DFT results

Within GGA-PBEsol, a neutral Nb vacancy (V_Nb) in K₂NbSnO₆ in Fm-3m, No. 225 (40 atoms per supercell) is found to have a density of states within about 0.4 eV of the Fermi level of 0.833 states/eV per atom.
Within HSE, SrYAu₂Zn₂ in C2/m, No. 12 is found to have a density of states within about 0.4 eV of the Fermi level of 0.552 states/eV per atom.
Cu on the Au site (Cu_Au) in CaPdAu in C2/m, No. 12 (1 in every 12 substituted) was studied in HSE12s, where its density of states within about 0.4 eV of the Fermi level equals 0.288 states/eV per atom.
Within HSEsol, Ta₄N₅ in I4/m, No. 87 is found to have a density of states within about 0.4 eV of the Fermi level of 0.150 states/eV per atom.
CaZn₂Al₂ in I4/mmm, No. 139 was studied in r²SCAN, where its density of states within about 0.4 eV of the Fermi level equals 0.330 states/eV per atom.
A neutral Te vacancy (V_Te) in Y₄As₃Te in Pmmm, No. 47 (32 atoms per supercell) was studied in HSE, where its density of states within about 0.4 eV of the Fermi level equals 0.227 states/eV per atom.
Within HSE12, AlB2-type YB₂ in P6/mmm, No. 191 is found to have a density of states within about 0.4 eV of the Fermi level of 0.223 states/eV per atom.
Ag on the Cu site (Ag_Cu) in ZrNiCuAl in F-43m, No. 216 (1 in every 8 substituted) was studied in r²SCAN, where its density of states within about 0.4 eV of the Fermi level equals 0.446 states/eV per atom.